[optB88-vdW] Cs2H2FBr3 [Fmm2] (remark: without LO-TO splitting): highest zone-center phonon frequency = 2511 cm-1
[HSE] YScO2S [P4mm]: theoretical band gap = 4.42 eV
[vdW-DF-cx] BaSrSn2N4 [I-4], +0.5% uniaxial strain along [110]: energy relative to the unstrained cell = -0.058 meV/atom, uniaxial stress, positive in tension = 0.002 GPa
[DFT-LDA] Sr3Se2Te [P-3m1]: volume = 30.6 Å³/atom
[LDA (VWN)] HfSeH2 [R-3m], -3% biaxial strain in the (0001) plane (remark: doubtful: the gap is so narrow that the bands may be crossed or inverted): theoretical band gap = 0.05 eV
[r²SCAN] BaSiCl5F [I4mm] (remark: doubtful: the cell and its end members may not have kept one structure): energy of mixing from BaSiF6 and BaSiCl6 in the Fm-3m structure = -9.942 meV/atom
[PBEsol+SOC] SrZrPd2 [P4/mmm], -1.5% biaxial strain in the (001) plane, other dimensions held: density of states within about 0.2 eV of the Fermi level = 0.670 states/eV per atom
[GGA-PBEsol] VMnAl2 [F-43m], -3% uniaxial strain along [110]: volume = 12.5 Å³/atom
[GGA-PBEsol] Ti3MoCN3 [R3m]: elastic constant C33 = 523.2 GPa, elastic constant C44 = 209.6 GPa, Poisson's ratio (Hill average) = 0.242, longitudinal speed of sound in a polycrystal = 9.370 km/s, transverse speed of sound in a polycrystal = 5.468 km/s, elastic Debye temperature = 851.2 K
[r2SCAN+rVV10] SnGe3SeTe3 [Pm], -1% biaxial strain in the (001) plane: lowest optical phonon at the zone centre (negative if imaginary) = 24.43 cm⁻¹
[HSE12s] Cs2Ga2BrCl5 [P1], -1% biaxial strain in the (001) plane: theoretical smallest direct gap = 4.882 eV
[HSE] Hf3MoCN3 [Amm2]: theoretical band gap = 0.00 eV
[mTASK] ScBiSb2Se2Te4 [Pm]: hole mass (harmonic mean over directions) = 0.285 m_e
[mBEEF] BaCoF6 [R-3m] (remark: doubtful: it includes the strain energy of another functional's geometry): formation energy = -2.75 eV/atom
[HSE] BaPbF6 [R-3m], on the lattice of BaMoF6: theoretical band gap = 5.48 eV
[GGA-PBEsol] Hf4CoP [I422]: volume = 17.2 Å³/atom
[r²SCAN] MgSn4Se5 [R-3m]: density of states within about 0.2 eV of the Fermi level = 0.023 states/eV per atom
[rVV10] HfV2S3Se3 [P3m1], on the lattice of HfSn2S3Se3: net magnetic moment = 0.26 μB/atom
[TM] Rh3Ni [P-6m2] (remark: not the ground state; doubtful): theoretical band gap = 0.00 eV
[SG4] Pb2CGe [P-4m2]: density of states within about 0.2 eV of the Fermi level = 0.239 states/eV per atom
[GAM] In3GaN2As2 [Cm]: elastic Debye temperature = 305.3 K
[GGA-PBEsol] NiCo3Si4 [R3]: theoretical band gap = 0.00 eV
[HSE] MgYPdRh [F-43m]: density of states within about 0.2 eV of the Fermi level = 0.405 states/eV per atom, mean Fermi velocity = 5.353 10⁵ m/s
[LDA (VWN)] Cs2Sr2PBi [P4mm], +1.5% biaxial strain in the (100) plane: theoretical smallest direct gap = 0.654 eV